Calculated properties

We ran PET-OMat-S (machine-learned potential) on TiVMoN3 in P3m1, No. 156 and found that its frequency of the lowest Γ-point optical mode (negative values denote imaginary frequencies) is 116.7 cm-1. We ran DFT-LDA on a sheet of MoSSe and found that its frequency of the lowest Γ-point optical mode (negative values denote imaginary frequencies) is 209.4 cm-1. We ran optB88-vdW on Pb3S2Se in Immm (-1.5% uniaxial strain along [100]) and found that its frequency of the lowest Γ-point optical mode (negative values denote imaginary frequencies) is -25.48 cm-1. When AuCu2 in P-3m1, No. 164 is calculated with EAM (force field), the frequency of the lowest Γ-point optical mode (negative values denote imaginary frequencies) is 78.30 cm-1.